{"compound": "LaMn₃AlN₄", "space_group": "P4̄, tetragonal", "method": "r2SCAN", "formation energy [eV per atom]": -0.97}
{"compound": "ZrCoPd₂", "space_group": "Pm, monoclinic", "method": "r2SCAN", "formation energy [eV per atom]": -0.55}